First-principles data

Within DFT-r2SCAN, boron monoarsenide (BAs) (#216) (uniaxial deformation normal to the (111) planes, Poisson effect suppressed) is found to have a length of the most stretched B–As bond at 0% tensile strain of 2.072 Å, a length of the most stretched B–As bond at 1.2% tensile strain of 2.092 Å, a length of the most stretched B–As bond at 3% tensile strain of 2.124 Å, a length of the most stretched B–As bond at 6% tensile strain of 2.183 Å, a length of the most stretched B–As bond at 9% tensile strain of 2.251 Å and a length of the most stretched B–As bond at 12% tensile strain of 2.329 Å.